compound & symmetry & case & theory & remark & result \\
\hline
NbGaF6 & P312 & W substituting for Nb, 1 in 6 & r2SCAN & doubtful: it includes the strain energy of another functional's geometry & ΔE$_{sub}$ 4.13 eV \\
Mg$_{2}$CdZn$_{5}$O$_{8}$ & R3m & - & DSH & - & calculated largest energy gap near the Fermi level 2.787 eV; calculated HOMO-LUMO gap 2.787 eV \\
Na$_{8}$Cu$_{5}$O$_{10}$ & Cm & neutral Na vacancy (V$_\text{Na}$) (site 4 of 5), 46-atom cell & r2SCAN & - & electronic density of states near the Fermi level (within about 0.4 eV) 0.178 states/eV per atom; spin polarisation of the electronic states near the Fermi level 80.94 %; net spin magnetisation per cell 5 Bohr magnetons; maximum spin magnetic moment on a single atom 0.544 Bohr magnetons \\
BiSbSe3 & Pmn21 & sheet, 1 layer & HSE06+D3(BJ) & doubtful & E$_{vac}$ − E$_{CBM}$ 4.23 eV \\
Ta$_{2}$VO$_{6}$ & P4$_{2}$/mnm & Ga atom occupying a vanadium lattice site (Ga$_\text{V}$), 1 in 4 & BEEF-vdW & not the ground state; doubtful: the moment doesn't fit the electron count, so bands are partly filled on this k-mesh & net spin magnetisation per cell 9.33 Bohr magnetons; maximum spin magnetic moment on a single atom 2.369 Bohr magnetons \\
SrCa$_{2}$O$_{3}$ & P-3m1 & In atom occupying a Ca lattice site (In$_\text{Ca}$), 1 in 8 & r2SCAN & - & net spin magnetisation per cell 0.998 Bohr magnetons; maximum spin magnetic moment on a single atom 0.341 Bohr magnetons \\
(101)-oriented YHf$_{4}$Co$_{5}$ surface & P4/mmm & 9.2 Å film & HSE06 & - & calculated energy band gap 0.00 eV \\
KNa$_{2}$Au$_{3}$P$_{2}$ & R-3m & - & SevenNet-0+D3(BJ) (machine-learned potential) & - & polycrystalline shear modulus in the Voigt-Reuss-Hill approximation 11.10 GPa; Young's modulus (Voigt–Reuss–Hill average) 30.17 GPa; elastic constant C$_{11}$ 50.12 GPa; elastic constant C$_{12}$ 29.41 GPa; elastic constant C$_{13}$ 24.95 GPa; elastic constant C$_{33}$ 62.94 GPa \\